[transition-state theory on HSE06-D3(BJ)//r2SCAN+rVV10] α-cristobalite SiO2(101) with 4.9 single silanols per nm², reaction O-Ta(NMe2)4* + H → O-Ta(NMe2)3* + HNMe2 (ligand's removal by a hydrogen atom; following O-H* + Ta(NMe2)5 → O-Ta(NMe2)4* + HNMe2; the grafted Ta is bonded to one O of the surface), 1.63 nm² cell (remark: not checked against measurements; an electron probably moves on adsorption; the surface has already gained unpaired spins): log₁₀ of the first-order rate constant for reaction from the adsorbed state, in s⁻¹, at 100 °C = 9.5, log₁₀ of the first-order rate constant for reaction from the adsorbed state, in s⁻¹, at 200 °C = 10.3, log₁₀ of the first-order rate constant for reaction from the adsorbed state, in s⁻¹, at 300 °C = 10.8, log₁₀ of the first-order rate constant for reaction from the adsorbed state, in s⁻¹, at 400 °C = 11.2
[transition-state theory on HSE06-D3(BJ)//r2SCAN+rVV10 with a ωB97M-V cluster correction] otherwise H-passivated Si(001)-2×1 surface, reaction SiH3CH3(g) → SiH2CH3* + H* (dissociative adsorption) at the two atoms of one dimer (bare Si and bare Si), surface supercell of 2.36 nm² (remark: r2SCAN+rVV10 missed its lab check on barriers): log₁₀ of the first-order rate constant for reaction from the adsorbed state, in s⁻¹, at 800 °C = 10.4, log₁₀ of the first-order rate constant for reaction from the adsorbed state, in s⁻¹, at 1000 °C = 10.6
[transition-state theory on r2SCAN+rVV10] Si(001) surface with a 2×1 surface unit cell and Cl termination, reaction P(SiH3)3(g) + Cl* → P(SiH3)2* + SiH3Cl(g) (exchange with a surface group; the two bonds swap partners) at a surface Ge atom next to Ge, surface supercell of 2.36 nm² (remark: not checked against measurements): log₁₀ of the first-order rate constant for reaction from the adsorbed state, in s⁻¹, at 800 °C = 4.8
[transition-state theory on r2SCAN+rVV10] otherwise H-covered 4H-SiC(0001), reaction CH3* + H* → CH4(g) (recombinative desorption) at two neighbouring top atoms (Si-CH3 and Si-H), 0.98 nm² cell (remark: this method missed its lab check on barriers; a spin crossing wasn't calculated): decimal log of the per-second rate constant for surmounting the reaction barrier at 1100 °C = 1.3, decimal log of the per-second rate constant for surmounting the reaction barrier at 1350 °C = 3.2, decimal log of the per-second rate constant for surmounting the reaction barrier at 1600 °C = 4.6
[transition-state theory on RPBE//r2SCAN+rVV10] NH2/NH-terminated a-Si3N4 (4.3 NH2 nm⁻², 4.3 NH nm⁻²), etch step (*N)3Si(NH2) + HF(g) + NH3(g) → (*N)2SiF(NH2) + *NH + NH3(g) (HF breaking the Si-N back bond, with NH3 as the proton's relay), Si site with initial Si-N bond lengths of 1.72, 1.75, 1.77 and 1.77 Å, cleavage of the 1.77 Å bond, 1.16 nm² surface cell (remark: r2SCAN+rVV10 missed its lab check on barriers; its edge-sharing tetrahedra may be unusually reactive; one patch of a glass that a learned potential made; one site of one small amorphous model; the surface is metastable, as it has a lower form): base-10 logarithm of the first-order rate constant in s⁻¹ for reaction of the adsorbed reactant at 25 °C = -23.8, base-10 logarithm of the first-order rate constant in s⁻¹ for reaction of the adsorbed reactant at 250 °C = -8.9, base-10 logarithm of the first-order rate constant in s⁻¹ for reaction of the adsorbed reactant at 600 °C = -0.9
[transition-state theory on ωB97M-V//r2SCAN+rVV10] hydroxylated monoclinic ZrO2(001) surface with a bridging OH density of 7.5 nm⁻², reaction O-H* + AlMe2Cl → O-AlMeCl* + CH4 (first ligand exchange), surface supercell of 1.07 nm² (remark: r2SCAN+rVV10 missed its lab check on barriers): log₁₀ of the first-order rate constant for reaction from the adsorbed state, in s⁻¹, at 100 °C = 1.6, log₁₀ of the first-order rate constant for reaction from the adsorbed state, in s⁻¹, at 200 °C = 4.0, log₁₀ of the first-order rate constant for reaction from the adsorbed state, in s⁻¹, at 300 °C = 5.5, log₁₀ of the first-order rate constant for reaction from the adsorbed state, in s⁻¹, at 400 °C = 6.6
[transition-state theory on rev-vdW-DF2//r2SCAN+rVV10] amorphous HfO2 with 6.7 F per nm², ligand transfer F* + Ga(NMe2)3 → NMe2* + GaF(NMe2)2, which hands NMe2 to a top Hf atom (originally bonded to 5 F and 1 O), 1.19 nm² cell (remark: r2SCAN+rVV10 missed its lab check on barriers; a higher saddle may lie on the way; a lower path may exist; one patch of a glass that a learned potential made; the products lie above the transition state; the surface is metastable, as it has a lower form): log10 of the first-order rate constant in s⁻¹ for reaction of the adsorbed reactant at 150 °C = -7.2, log10 of the first-order rate constant in s⁻¹ for reaction of the adsorbed reactant at 250 °C = -3.3, log10 of the first-order rate constant in s⁻¹ for reaction of the adsorbed reactant at 350 °C = -0.6